Q: What does r²SCAN+rVV10 give for Bi2SiTe5 in C2/m?
A: The formation energy from the elements is -0.16 eV per atom.

Q: What does r2SCAN give for Sr$_3$C$_4$Te in Immm, #71?
A: The formation energy from the elements is -0.57 eV per atom.

Q: What does r2SCAN give for intermetallic NiZn$_2$Al in P4mm, #99?
A: The formation energy from the elements is -0.29 eV per atom.

Q: What does r2SCAN give for Sr2S in P-3m1 (no spin)?
A: The formation energy from the elements is -1.60 eV per atom.

Task: estimate the r2SCAN result for WRe$_2$CN in R3m, #160.
Answer: formation energy from the elements -0.08 eV per atom

Task: estimate the r2SCAN result for CrBrCl$_2$ in Cmcm, #63.
Answer: formation energy from the elements -1.35 eV per atom

Task: estimate the r2SCAN result for the cesium manganese indium fluoride Cs$_2$MnInF$_6$ in P4$_2$/mmc, #131.
Answer: formation energy from the elements -2.82 eV per atom

Task: estimate the PBEsol result for intermetallic Hf$_3$TaRh in I4mm, #107.
Answer: formation energy from the elements -0.29 eV per atom

Q: What does r2SCAN give for Ba$_2$PtSiO$_6$ in C2/c, #15?
A: The formation energy from the elements is -2.46 eV per atom.

Task: estimate the PBEsol result for Fe7Al8 in P4/mmm.
Answer: formation energy from the elements -0.31 eV per atom

Q: What does r2SCAN give for the thulium scandium oxide TmSc$_3$O$_6$ in Ia$\bar{3}$, #206?
A: The formation energy from the elements is -3.88 eV per atom.

Q: What does r2SCAN give for Ca$_2$Al$_2$SiO$_6$(OH)$_2$ in I$\bar{4}$2m, #121?
A: The formation energy from the elements is -2.89 eV per atom.
When Ca2Al2SiO6(OH)2 (bicchulite, I-43m) is measured, the formation enthalpy is -1036.6 kcal/mol, or -2.9968 eV/atom.

Q: What does r2SCAN give for MgFeGa in Cmcm?
A: The formation energy from the elements is -0.11 eV per atom.

Task: estimate the r2SCAN result for the manganese technetium oxide MnTcO$_3$ in R3c, #161.
Answer: formation energy from the elements -1.77 eV per atom

Q: What does r2SCAN give for the niobium germanide Nb$_3$Ge$_5$ in P$\bar{4}$n2, #118?
A: The formation energy from the elements is -0.22 eV per atom.

Task: estimate the r2SCAN result for Ca3TiOS4 in P4/mmm.
Answer: formation energy from the elements -2.20 eV per atom

Task: estimate the r2SCAN result for the bismuth aluminum oxide BiAlO$_3$ in P2$_1$2$_1$2$_1$, #19 (spin polarization neglected).
Answer: formation energy from the elements -2.19 eV per atom

Q: What does r2SCAN give for Na$_9$Li$_4$Fe$_3$Zr$_3$Ti$_5$O$_{27}$ in P1, #1?
A: The formation energy from the elements is -2.63 eV per atom.

Task: estimate the r²SCAN+rVV10 result for the mercury telluride Hg$_2$Te in P2$_1$, #4.
Answer: formation energy from the elements -0.09 eV per atom

Q: What does r2SCAN give for the barium manganese scandium sulfide BaMnSc$_2$S$_5$ in Pmc2$_1$, #26?
A: The formation energy from the elements is -2.04 eV per atom.

Task: estimate the r2SCAN result for CaGa5Si3 in Cmcm.
Answer: formation energy from the elements -0.10 eV per atom

Q: What does r2SCAN give for BaZrO2 in P4mm?
A: The formation energy from the elements is -2.95 eV per atom.

Q: What does r²SCAN+rVV10 give for Ir$_2$AsO$_5$ in C2/m, #12?
A: The formation energy from the elements is -0.88 eV per atom.

Q: What does HSE06 give for CuMg4V2O10 in C2?
A: The formation energy from the elements is -2.38 eV per atom.

Q: What does r2SCAN give for intermetallic Hf$_2$Zr$_2$Mo$_3$Mn$_5$ in P$\bar{6}$m2, #187?
A: The formation energy from the elements is -0.16 eV per atom.

Q: What does r2SCAN give for the molybdenum gallium silicide MoGa$_2$Si in I$\bar{4}$, #82?
A: The formation energy from the elements is -0.16 eV per atom.

Q: What does r2SCAN give for CoGaB in Pmma?
A: The formation energy from the elements is -0.14 eV per atom.

Q: What does r2SCAN give for CaV4CoInSi in P4/mbm?
A: The formation energy from the elements is 0.22 eV per atom.

Q: What does r2SCAN give for the cesium aluminum chloride CsAlCl$_3$ in R$\bar{3}$m, #166?
A: The formation energy from the elements is -1.92 eV per atom.

Task: estimate the r2SCAN result for intermetallic MoRh$_2$Cu in Pmc2$_1$, #26.
Answer: formation energy from the elements -0.16 eV per atom

Task: estimate the r2SCAN result for intermetallic TiNbMn$_4$ in P6$_3$mc, #186.
Answer: formation energy from the elements -0.09 eV per atom

Task: estimate the r²SCAN+rVV10 result for LaMg2AsS5 in P63/mmc.
Answer: formation energy from the elements -1.35 eV per atom